Computed values

crystal & space group & case & functional & lowest optical phonon frequency at Γ (imaginary shown as negative) [1/cm] \\
\hline
TlAg$_2$ & Cm, No. 8 & with the lattice vectors of Ag$_2$Al & DFT-PBEsol & 66.49 \\